| Crystal | Symmetry | System | Theory | Band gap by G0W0 from HSE06 with spin-orbit coupling [eV] | Splitting of the conduction edge between the spins by G0W0 from HSE06 with spin-orbit coupling [eV] | Margin from the conduction edge up to the lowest empty d level by G0W0 from HSE06 with spin-orbit coupling [eV] |
|---|---|---|---|---|---|---|
| LaCu2O4 | C2/c | start: HSE06 | spin-polarised G0W0 from HSE06 (with r2SCAN+U's spin-orbit coupling added) | 2.16 | 0.05 | 0.00 |